{"compound": "substitutional Ru on the Cu site in amorphous Cu50Ta50", "system": "mean over sites", "method": "DFT-r2SCAN", "remark": "not checked against measurements; a learned potential made the glass; only 2 sites gave a value; sites were chosen for an easy hop of the host's atom", "binding energy with an adjacent copper vacancy, positive when binding is favorable [eV]": 0.04, "migration barrier into a neighboring Cu vacancy [eV]": 0.83}
{"compound": "initially clean Cu(110) after adsorption of 8.4 S atoms per nm²", "system": "reaction S(g) → S(surface), 0.72 nm² cell", "method": "r2SCAN+rVV10", "remark": "this method missed its lab check; a rebuilt layer, which a real surface needn't reach", "mean reaction energy between zero coverage and this coverage [eV]": -4.73}
{"compound": "interstitial N at the Σ3 (112)[1-10] symmetric tilt grain boundary in L12 Al3Sc", "system": "one solute atom per 1.64 nm²", "method": "DFT-PBEsol", "remark": "not checked against measurements", "segregation energy for the energetically preferred site, interstitial solute in bulk Al3Sc as reference (negative = stable segregation) [eV]": -0.88}
{"compound": "gaseous CH4", "method": "ωB97X-D3(BJ)", "net dipole moment [D]": 0.00}
{"compound": "Ga(OH)F(H2O)–OGa(OH)2(H2O) + H2O (aqueous Ga–O cleavage, Ga2O3 cluster model)", "system": "3 further explicit waters, in pure water, hydrolysis", "method": "ωB97M-V/SMD//B3LYP-D4", "remark": "this method missed its lab check; includes the metal's uptake of water; the metal may hold too few waters; forms with a further bridge, which can be much lower, were left out", "Gibbs free energy of the reactant complex relative to the separated reactants at 25 °C [kJ mol⁻¹]": -8.7, "Gibbs energy of activation Δ‡G from separated reactants (gallium–oxygen bond cleavage, T = 25 °C) [kJ mol⁻¹]": 18.0, "free energy of the product complex with respect to the isolated reactants at 25 °C [kJ mol⁻¹]": 2.1}
{"compound": "monoclinic O2Zr", "system": "W dopant on a Zr site", "method": "DFT-HSE06", "r_min(W–O), charge state q = +2 [Å]": 1.85, "distance of the W atom from the lattice site, charge +2 [Å]": 0.03, "r_min(W–O), charge state q = +1 [Å]": 1.91, "distance of the W atom from the lattice site, charge +1 [Å]": 0.04, "r_min(W–O), charge state q = 0 [Å]": 2.02, "distance of the W atom from the lattice site, charge 0 [Å]": 0.05}
{"compound": "TiI4* → TiI3* + I* on Si/Ti-terminated Ti5Si3(0001)", "method": "optB88-vdW//rev-vdW-DF2", "remark": "this method puts whole depositions too far uphill; its magnetic state may differ from rev-vdW-DF2's; the program warned about an electronic state", "energy change of the surface reaction, each species adsorbed on its own [eV]": -2.14}
{"compound": "Pd in place of one Al atom in the top plane of the Al/Ni-terminated NiAl(110) surface", "method": "r2SCAN+rVV10 on rescaled rev-vdW-DF2 geometries", "remark": "the same calculation in rev-vdW-DF2 missed its lab check on pure metals", "substitutional formation energy E_form (Pd supplied by solid palladium, Al removed to solid aluminum) [eV]": 1.12, "energy of segregation from the corresponding site 4.2 Å deep to this site (negative if favorable) [eV]": 0.11}
{"compound": "amorphous In-Ga-Zn oxide (In:Ga:Zn = 1:3:2)", "system": "O atom (bonded to 2 Ga and 1 Zn; 2.59 Å from the defect) at an O vacancy holding one H (charge +1; as H on metal; the missing O was bonded to 3 Ga; nearest metals Ga at 1.7 Å, Ga at 2.0 Å, Ga at 2.2 Å, Ga at 3.5 Å and Ga at 3.5 Å)", "method": "DFT-r2SCAN", "remark": "such values missed their lab check; a learned potential made the glass", "electric quadrupole coupling constant C_Q of the O-17 nucleus [MHz]": 5.98, "quadrupolar asymmetry parameter ηQ": 0.70}
{"compound": "2-atom Ir cluster on chlorinated monoclinic HfO2(-111), with 2.3 terminal Cl and 6.9 bridging Cl per nm²", "system": "lowest form found, including any reaction with the surface", "method": "DFT-PBEsol", "remark": "the same calculation in r2SCAN+rVV10 missed its lab check; may include a change of the surface itself; it reacts with the surface, and a lower structure may well be missing", "average adatom–adatom binding energy per atom of the cluster, isolated-adatom reference (positive = attractive) [eV]": 0.67, "formation energy per atom relative to the bulk metal [eV]": 2.78, "energy released per atom on forming the adsorbed cluster from free gas-phase atoms (positive if exothermic) [eV]": 5.60}
{"compound": "gas-phase reaction Zr(allyl)Cl3 → ZrCl3 + allyl", "method": "PBE0-D3(BJ)", "shortest Zr-C separation between the reactant's central atom and its leaving ligand [Å]": 2.389, "max. Zr-C bond length, leaving ligand in reactant [Å]": 2.470, "total bond order to the leaving ligand (Wiberg-Mayer analysis)": 1.13, "q_Bader(leaving ligand) in the reactant [e]": -0.40, "electronic dissociation energy to frozen fragments [kJ mol⁻¹]": 324}
{"compound": "dissociation of adsorbed N(CH3)2 into CH3NCH2* and H* on Al-terminated Al3Ti(110)", "method": "harmonic transition-state theory on r2SCAN+rVV10//rev-vdW-DF2", "remark": "the same calculation in rev-vdW-DF2 missed its lab check on barriers", "log10 of the forward rate constant in s⁻¹ at 200 °C": 0.4, "log10 of the forward rate constant in s⁻¹ at 300 °C": 2.6, "log10 of the forward rate constant in s⁻¹ at 400 °C": 4.1, "log10 of the reverse rate constant in s⁻¹ at 300 °C, per site at unit coverages": 10.0}
{"compound": "Si-Si bond oxidation by H2O2 in water (silicon cluster model Si(OH)2F-SiH3)", "system": "3 further explicit waters, etchant at 1 mol/L, multistep oxidation", "method": "r2SCAN-D4/SMD//B3LYP-D4", "remark": "this method missed its lab check; in ωB97M-V/SMD it lies below a neighboring minimum, so is no barrier from that side", "free energy of TS1 (Si–O formation with H transfer) relative to the isolated reactants at 25 °C [kJ mol⁻¹]": 33.5}
{"compound": "gas-phase reaction Mn(CF3)(CO)5 → Mn(CF3)(CO)4 + CO", "method": "ωB97M-V//PBE0-D3(BJ)", "remark": "this method missed its lab check", "DH_298 (bond dissociation enthalpy) [kJ mol⁻¹]": 137.5, "Gibbs free energy change of the reaction at 298 K and 1 bar [kJ mol⁻¹]": 95, "Gibbs free energy change of the reaction at 500 K and 1 bar [kJ mol⁻¹]": 65, "Gibbs free energy change of the reaction at 700 K and 1 bar [kJ mol⁻¹]": 35}
{"compound": "CH3CCH* → CH2CCH* + H* on the Si-terminated (10-11) surface of hexagonal MoSi2", "method": "optB88-vdW//rev-vdW-DF2", "remark": "not checked against measurements", "energy change of the surface reaction, each species adsorbed on its own [eV]": -0.03}
{"compound": "Pt", "space_group": "Fm-3m, no. 225", "system": "(111) cleavage through a layer of substitutional Cu on Pt sites, 3.72 Cu per nm² or 1 per 4 primitive cells of the plane, neutral cell, cut between atomic planes 2.27 Å apart, with Cu on the relaxed surface after cleaving", "method": "DFT-r2SCAN", "remark": "a lower, probably false magnetic state was set aside", "Cu Bader charge [e]": 0.43, "closest Cu-Pt contact [Å]": 2.722, "Cu height above the topmost host atom [Å]": -0.04}